First-principles data

1. Mg₆FeGe₂ (P6̄2m, no. 189): AM05 formation energy 0.00 eV/atom
2. UK₂O₄ (Cmmm, no. 65): MACE-MPA-0 (machine-learned potential) (remark: without LO-TO splitting) highest zone-center phonon frequency 659 cm-1